formula  space group  functional  result
orthorhombic HoAlO3  -  DFT-r2SCAN  b-axis hole effective mass 1.8 m0; effective mass of holes in the a direction 2.0 m0; hole effective mass along [001] 3.6 m0
Ba4As2S  #122  r2SCAN+rVV10  ab-plane hole mass 0.97 m0; hole effective mass along [001] 0.99 m0
TlCaHfF7  #63  DFT-r2SCAN  Bader volume averaged over Tl sites 31.3 Å^3; Bader volume averaged over Ca sites 11.3 Å^3; Bader volume averaged over Hf sites 9.4 Å^3; Bader volume averaged over F sites 15.5 Å^3
Ca5P2  #15  r2SCAN+rVV10  phosphorus 3p occupation number per atom 4.9; barycentre of the filled part of the P 3p band referenced to the Fermi energy -2.97 eV
Na(N2H4)2(BH4)  #9  DFT-r2SCAN  electron DOS effective mass 2.3 m0; CB effective density of states at room temperature 8.5e+19 cm⁻³; energy separation to the next conduction band 0.22 eV; hole eff. mass 11 m0; hole density-of-states effective mass 13 m0; effective DOS N_v (T = 300 K) 1.2e+21 cm⁻³
FeRuAl2  #123  DFT-r2SCAN  iron 3d occupation number per atom 6.9; barycentre of the filled part of the Fe 3d band referenced to the Fermi energy -2.31 eV; ruthenium 4d occupation number per atom 7.7; barycentre of the filled part of the Ru 4d band referenced to the Fermi energy -2.48 eV; aluminum 3p occupation number per atom 2.2; barycentre of the filled part of the Al 3p band referenced to the Fermi energy -4.05 eV
Ba2SrPt  #65  r2SCAN+rVV10  mean atomic volume 48.5 A^3/atom
NiCu3  #194  DFT-r2SCAN  unscreened free-carrier plasma energy ħω_p 5.96 eV; Q_LSP (−ε′/ε″) at 633 nm 0.49; total solar absorptance of an opaque surface 33 %; T_lum (film thickness 10 nm) 24 %; mean imaginary part of the interband dielectric function from 800 to 2500 nm 29
BaPt(BO3)2  R-3  DFT-r2SCAN  oxygen 2p occupation number per atom 5.0; occupied O 2p band center relative to the valence band maximum -3.63 eV
Ir3In2Sn2  #12  DFT-r2SCAN  In-site V_zz -19.6 ×10²¹ V/m²; quadrupole asymmetry parameter for indium 0.26; In quadrupolar coupling constant C_Q (absolute value) 366 MHz; position of the highest-frequency peak in the indium NQR spectrum 60.8 MHz; Sn-site V_zz 10.1 ×10²¹ V/m²; quadrupole asymmetry parameter for tin 0.89
LaPtAgSn2  #129  DFT-r2SCAN  ε_2^inter(3 eV) 12; ε_2^inter(5 eV) 7.2
Ba3U4N9  R-3m  DFT-r2SCAN  mean atomic volume 17.2 A^3/atom